MACE-MPA-0 (machine-learned potential) run on CrTiC in R3m, neutral vacancy on the C sublattice, 36-atom cell, from the pure elements finished: defect formation enthalpy ΔHf = 1.79 eV